First-principles data

Crystal & Case & Theory & Remark & ¹⁷O QCC (C_Q) [MHz] \\
\hline
a-InGaZnO$_4$ cooled at a rate of 3 × 10¹² K/s & O atom (bonded to 1 In, 1 Ga and 1 Zn at 1.82 to 2.06 Å), defect-free quenched configuration #2 & HSE06 on r²SCAN geometries & such values missed their lab check; a learned potential made the glass & 3.87 \\